Crystal & Case & Theory & Quadrupole coupling eQVzz/h of ¹¹B [MHz] & Net spin on the atom (in its Voronoi cell) [electrons] \\
\hline
α-quartz SiO$_2$ & boron at the silicon position complexed with boron at the silicon position, charge -1, spin 1/2, about C1 symmetry, nucleus: B with 4 O at 1.42 to 1.61 Å, part of the defect, 1.61 Å from the atom with the most spin & r2SCAN on HSE06 geometries & 1.27 & -0.013 \\